- Ag3AuIn2(SO4)6 (space group P-1): r2SCAN proportion of the positive part of the thermal expansion coefficient α at room temperature cancelled by phonons with Grüneisen parameter γ < 0, from the r2SCAN functional 13 %